First-principles data

With PBEsol+SOC, we obtain for Al₂TiIn₃Sb₆ (space group No. 25) a D(E) averaged from about 0.4 eV below to about 0.4 eV above EF of 0.332 states/eV per atom, a maximum atom-resolved spin moment of 0.768 Bohr magnetons and a largest single-atom μ_orb (magnitude) of 0.035 Bohr magnetons.
With GGA-PBEsol, we obtain for Ba₃GeSn₂O₉ (space group No. 164) (fixed Ba₃PbSn₂O₉ cell) a D(E) averaged from about 0.4 eV below to about 0.4 eV above EF of 0.308 states/eV per atom.
With r²SCAN, we obtain for Al₄HgIn₃Zn₄ (space group No. 107) (remark: doubtful) a D(E) averaged from about 0.4 eV below to about 0.4 eV above EF of 0.301 states/eV per atom.
With GGA-PBEsol, we obtain for V₂CN (space group No. 38) a D(E) averaged from about 0.4 eV below to about 0.4 eV above EF of 0.455 states/eV per atom, a GH of 133.9 GPa, an aggregate Young's modulus Y (VRH) of 347.8 GPa, a Poisson's ratio from the Hill-averaged bulk and shear moduli of 0.299, a longitudinal wave speed cL in a polycrystal of 9.046 km s⁻¹ and an aggregate shear-wave velocity VS of 4.846 km s⁻¹.
Calculations on Ti₂O₃ (space group No. 12) with GGA-PBEsol yield a D(E) averaged from about 0.4 eV below to about 0.4 eV above EF of 0.473 states/eV per atom.
Calculations on La6AlInC2 (space group Fm-3m) with HSE yield a D(E) averaged from about 0.4 eV below to about 0.4 eV above EF of 0.499 states/eV per atom, a GH of 42.93 GPa, an aggregate Young's modulus Y (VRH) of 103.8 GPa, a max. Γ phonon freq. (computed cell) of 399.2 1/cm, a Poisson's ratio from the Hill-averaged bulk and shear moduli of 0.209 and a longitudinal wave speed cL in a polycrystal of 4.503 km s⁻¹.
Calculations on Ti7MnGe4 (space group C2/m) (-0.8% biaxial strain in the (001) plane) with OFR2 yield a D(E) averaged from about 0.4 eV below to about 0.4 eV above EF of 0.705 states/eV per atom.
With rVV10, we obtain for SnScO₂ (space group No. 12) a D(E) averaged from about 0.4 eV below to about 0.4 eV above EF of 0.118 states/eV per atom.